Calculated properties

InNa4ScSe8Y2 (space group C2/m, No. 12) by DFT (LDA) (remark: doubtful: it includes the strain energy of another functional's geometry) -> formation energy referenced to the P2/m phases of Na2YScSe4 and Na2YInSe4 4.997 meV atom⁻¹